{"formula": "alpha-Al2O3", "sg": "R-3c", "case": "Hf_Al-Ca_Al complex, charge -1, spin 1/2, about C3 symmetry, nucleus: O with 3 Al at 1.83 to 1.97 Å and 1 Hf at 2.06 Å, 2.06 Å from the atom with the most spin, mean of 3 alike", "xc": "r2SCAN on HSE06 geometries", "e²qQ/h for ¹⁷O [MHz]": 2.58, "Voronoi spin population of the atom [electrons]": 0.041}
{"formula": "m-HfO2", "case": "Ti_Hf-Lu_Hf complex, charge 0, spin 1/2, about C1 symmetry, nucleus: O with 1 Ti at 1.82 Å, 1 Hf at 2.19 Å and 1 Lu at 2.24 Å, 2.58 Å from the atom with the most spin", "xc": "DD-PBE0 on HSE06 geometries", "remark": "the sign means little, as η is near 1", "e²qQ/h for ¹⁷O [MHz]": -2.06}